Calculated properties

- Si(111), with one H on each top Si atom, after adsorbing 2.6 HCl per nm², reaction HCl(g) → HCl(surface, split or whole), 1.15 nm² cell: RPA@PBEsol//r²SCAN+rVV10 (remark: r2SCAN+rVV10 missed its lab check on metals; a rebuilt layer, which a real surface needn't reach) mean reaction energy (from zero up to this coverage) -0.53 eV
- p(2×2)-O on Ru(0001) at a quarter monolayer in hcp hollows, gain peak (mostly the antisymmetric C-H stretch of CH3 bonded to In) in the infrared difference spectrum (after less before, reacting groups only, field normal to the surface, 20 cm-1 line width) of the step InMe3 → InMe2* + Me*, slab model with a cell area of 1.0 nm²: r²SCAN+rVV10 (remark: not checked against measurements; the product may have lower forms) infrared intensity gained (per cell, as that of one line of the same height) 7.6 km/mol
- CH3CH2OH* → CH3CH2O* + H* step on Mo(110) with a PhCH3 precoverage of 1.1 nm⁻², periodic surface cell of 1.75 square nanometres: r²SCAN+rVV10//rev-vdW-DF2 (remark: the same calculation in rev-vdW-DF2 missed its lab check on clean surfaces' barriers; any barrier to entering the layer is left out) energy of the transition state relative to the gas-phase reactant -0.76 eV
- α-cristobalite SiO2(101) slab terminated by 2.4 Me3SiO and 2.4 OH groups per nm² of surface, F atom (bonded to C of the surface) of reacted ClF3 (split into CH3Cl (with CH3 from the slab, with no bond to the surface), CH3F (with CH3 from the slab, with no bond to the surface) and 2 × F (on Si)), adsorbate coverage of 0.61 per nm²: r²SCAN ΔSCF on r²SCAN+rVV10 geometries (remark: not checked against measurements; one of several forms of this termination; other products may be lower) core-level F 1s binding-energy shift (relative to F bonded to Cl in gaseous ClF3, a mean over 3 such atoms) -1.58 eV, initial-state part of the F 1s shift (relative to F bonded to Cl in gaseous ClF3, a mean over 3 such atoms) -2.03 eV, final-state (screening) part of the F 1s shift (relative to F bonded to Cl in gaseous ClF3, a mean over 3 such atoms) 0.45 eV
- W(110) covered by a half-monolayer O adlayer in threefold hollows, (2×1) periodicity, recoil ejection of W from the surface, surface-normal outward recoil, W with 10 W-W / 1 W-O bonds to the surface, 1.20 Å below the topmost atom, lateral cell 1.13 nm², 0 K: r²SCAN+rVV10 on r²SCAN geometries (remark: the same calculation in r2SCAN missed its lab check on differences between elements' cohesive energies; the free atom's calculated spin isn't the real one's) frozen-atom removal energy (to take neutral W far away with every atom frozen) 10.38 eV
- rearranged form of bare monoclinic HfO2(001), then modified (O replaced by 2 F: 2.8 per nm²), recoil ejection of HfF2 from the surface, kick along the outward normal to the group HfF2 as a whole with ligands that it shared with its neighbours, which has 4 Hf-O and 2 F-Hf bonds to the surface and whose Hf lies 1.21 Å below the highest atom, 1.06 nm² cell at 0 K, one trajectory after a recoil of 21.6 eV, the departing fragment being the kicked atoms with any ligands that hung on them, less any that have broken away: r²SCAN molecular dynamics kinetic energy of the departing fragment along the normal (at 13.4 fs) 19.13 eV, kinetic energy of the departing fragment along the normal (at 24.27 fs) 16.24 eV, kinetic energy of the departing fragment along the normal (at 38.31 fs) 13.07 eV, kinetic energy of the departing fragment along the normal (at 55.64 fs) 9.97 eV, kinetic energy of the departing fragment along the normal (at 73.23 fs) 7.67 eV, kinetic energy of the departing fragment along the normal (at 92.89 fs) 6.56 eV
- the gas-phase dissociative electron attachment e⁻ + Mn(OH)(hfac) → Mn(hfac) + OH⁻, hfac: hexafluoroacetylacetonato: ωB97M-V//ωB97X-D3(BJ) (remark: not checked against measurements) thermochemical threshold energy at 0 K 2.68 eV
- single cobalt adatom at an A-type step, with its square microfacet, on Pt(111): transition-state theory on PBEsol (remark: the same calculation in r2SCAN+rVV10 missed its lab check on barriers; the prefactor is assumed, and may be tenfold off) rate per path of descending the step by exchange (25 °C) 960000 s⁻¹, rate per path of descending the step by exchange (100 °C) 2e+07 s⁻¹, rate per path of descending the step by exchange (250 °C) 6e+08 s⁻¹, rate per path of descending the step by exchange (400 °C) 4.1e+09 s⁻¹
- wurtzite Zn0.67Mg0.33O doped with In (12.5% of cation sites), charge-compensated by cation vacancies (6.25% of cation sites), fully relaxed Zn23Mg16In6O48 supercell, one special quasi-random structure: r²SCAN+rVV10 effective coordination number of O 3.8, mean bond length of O 1.989 Å
- amorphous phase of In-Ga-Zn-O with 4:1:1 cation stoichiometry, In atom (bonded to 6 O at 2.10 to 2.44 Å), quenched sample no. 6, free of defects: LAK on r²SCAN geometries (remark: such values missed their lab check, which had only other elements; a learned potential made the glass) quadrupole coupling C_Q of ¹¹⁵In -121 MHz
- amorphous phase of In-Ga-Zn-O with 3:1:1 cation stoichiometry, Zn atom (bonded to 4 O; 3.29 Å from the defect) at an O vacancy (charge +2; the missing O was bonded to 4 In; nearest metals In at 2.2 Å, In at 2.4 Å, In at 2.5 Å, In at 2.8 Å and Zn at 3.3 Å): r2SCAN (remark: such values missed their lab check; a learned potential made the glass; includes a lasting rearrangement of the glass) quadrupole coupling C_Q of ⁶⁷Zn -13.1 MHz, field-gradient asymmetry η 0.77
- pristine (0001) facet of β-phase Si3N4, C atom (bonded to 2 H, C and Al; one of 2 alike) of intact adsorbed AlEt3, adsorbate coverage of 0.67 per nm²: r²SCAN on r²SCAN+rVV10 geometries (remark: the surface is metastable, as it has a lower form; at best metastable, as a reacted form is lower) Bader charge of C (ground state) -0.64 e, Bader charge of C (with the core hole, counting its charge) -1.33 e, adsorbate's gain of Bader electrons with the core hole (which overstates the charge transfer) 0.17, range of the initial-state C 1s shifts over the like atoms (highest less lowest) 0.34 eV
- amorphous In-Ga-Zn oxide (In:Ga:Zn = 3:2:1), In atom (with a share of the trapped electrons; neighbours O at 2.09, 2.10, 2.22 and 2.22 Å; nearest metal Ga at 2.70 Å; 3.15 Å from the defect) at interstitial H (charge -1; as a hydroxyl; nearest metals Ga at 2.3 Å, In at 2.3 Å, In at 2.6 Å, In at 2.9 Å and Ga at 2.9 Å): r2SCAN (remark: not checked against measurements; a learned potential made the glass; it may ionize in a larger cell; metals trap two of the electrons, and in HSE06 such forms are almost never as stable as charge +1; without the cell's charged background, about 0.2 eV higher per unit of positive charge; with the core hole its sign may differ) initial-state In 1s binding-energy shift (relative to its element's mean in the defect-free film) -0.15 eV, initial-state In 1s binding-energy shift (relative to the same atom without the defect) -0.04 eV
- c-boron nitride, Ti_B center, charge -1, spin 1, about Td symmetry, nucleus: Ti with 4 N at 1.89 Å, part of the defect and with the most spin: DD-PBE0 on HSE06 geometries (remark: not checked against measurements) quadrupole coupling eQVzz/h of ⁴⁷Ti 0.00 MHz
- clean rutile TiO2(110) slab, ordered monolayer of the thiol C11H22S (R-SH → RS* + H*, R = undec-10-enyl, H* on a surface anion): r²SCAN+rVV10 on rev-vdW-DF2 geometries (remark: this kind of calculation missed its lab check; sensitive to the slab's thickness; at one density or more, not every molecule is bonded to the surface; at one density or more, protons moved, so the layer isn't quite the equation's product) packing density with the lowest energy per molecule (out of 2.61, 3.49 and 5.23) 2.61 molecules/nm²
- reaction Ni(CH2CHCH2)2* → Ni(CH2CHCH2)* + CH2CHCH2* on Ni-terminated δ-Ni2Si(100) (axes b < a < c) precovered with 2.9 CH2CHCH2 per nm², periodic surface cell of 1.05 square nanometres: harmonic transition-state theory on RPBE//rev-vdW-DF2 (remark: the saddle has no imaginary mode on a rigid slab; may be too fast, as any rise to the separated fragments isn't counted; the reactant is unbound in this method, so this means little) log10 of the forward rate constant in s⁻¹ (200 °C) 2.3, log10 of the forward rate constant in s⁻¹ (300 °C) 4.2, log10 of the forward rate constant in s⁻¹ (400 °C) 5.5
- Ti2CN in I41/amd, Cd migration by the vacancy mechanism, an ordered alloy, on Ti's site, paired with a vacancy of Ti: r2SCAN (remark: not checked against measurements; activation energies built on it missed their lab check) migration barrier (in all three dimensions) 4.20 eV, top of the highest hop in which the guest moves (above the lowest guest-vacancy pair) 1.52 eV
- Ti2N (dititanium nitride) in P42/mnm, tetragonal, Zn_N center, element-rich limits at μi = μi(pure element) or where a vacancy formation energy reaches zero, other compounds neglected: optB86b-vdW on r²SCAN geometries (remark: not checked against measurements) solution energy (Ti-rich, Zn from bulk Zn) 3.14 eV, solution energy (N-rich, Zn from bulk Zn) 7.49 eV
- GaN (gallium nitride), Zn_Ga–Al_Ga center, charge 0, spin 1/2, about C1 symmetry, nucleus: Ga with 4 N at 1.93 to 1.96 Å, 1.95 Å from the atom with the most spin, the 3rd highest in isotropic coupling's size of 3 such: r²SCAN on HSE06 geometries quadrupole coupling eQVzz/h of ⁶⁹Ga 11.2 MHz, net spin on the atom (in its Voronoi cell) -0.004 electrons
- HfSiO4 (hafnium silicate) in I41/amd, tetragonal, Zn_Hf center, charge -1, spin 1/2, about Cs symmetry, nucleus: O with 1 Si at 1.57 Å and 1 Hf at 2.09 Å, 2.54 Å from the atom with the most spin: HSE06 (remark: this charge is never the stable one) isotropic ¹⁷O hyperfine coupling a -13.1 MHz, axial ¹⁷O hyperfine coupling b (A∥ = a + 2b) -16.9 MHz, net spin on the atom (in its Voronoi cell) 0.098 electrons, net s spin on the atom (in its PAW sphere) 0.002 electrons, net p spin on the atom (in its PAW sphere) 0.087 electrons
- an extra W atom in hydrogenated amorphous silicon carbonitride (SiCN:H) with 21% H, mean over cells' lowest sites: DD-PBE0 on r²SCAN geometries (remark: not checked against measurements; the glass is a bond-switching model; the guest binds to a flaw of the glass in some cells) transition level above valence band (+3/+2) 0.87 eV, transition level above valence band (+2/+1) 1.07 eV, transition level above valence band (+1/0) 1.50 eV
- beta-gallium oxide, Zn_Ga–Hf_Ga center, charge +1, spin 1/2, on the Ga site with 4 O at a mean 1.84 Å and the Ga site with 6 O at a mean 2.00 Å, about C1 symmetry, nucleus: O with 2 Ga at 1.90 to 2.02 Å and 1 Zn at 1.98 Å, with the most spin: HSE06 net p spin on the atom (in its PAW sphere) 0.577 electrons
- clean m-ZrO2(-111), surface Zr atom (bonded to 6 O, and to S of the adsorbate; 1.1 Å below the adsorbate-free surface's top heavy atom) beside intact adsorbed H2S, adsorbate coverage of 0.75 per nm²: r²SCAN ΔSCF on r²SCAN+rVV10 geometries (remark: its lab check passed, but had no case like this; its calibration, in a metal, may not carry over; at best metastable, as a reacted form is lower; less sure for a transition metal in a compound) core-level Zr 3d5/2 binding energy (from the vacuum level of the adsorbate-free surface, calibrated to one measured line) 186.88 eV
- GaAs (110) surface, otherwise clean, reaction SH* → S* + H* (decomposition of an adsorbed fragment; the group's H moves to a surface As atom that is bonded to its site) at two bonded surface atoms (Ga-SH and As-H), 1.35 nm² simulation cell: transition-state theory on ωB97M-V//r²SCAN+rVV10 (remark: r2SCAN+rVV10 missed its lab check on barriers) log10 of the rate constant of crossing the barrier in s⁻¹ (400 °C) -3.9, log10 of the rate constant of crossing the barrier in s⁻¹ (550 °C) -0.9, log10 of the rate constant of crossing the barrier in s⁻¹ (700 °C) 1.2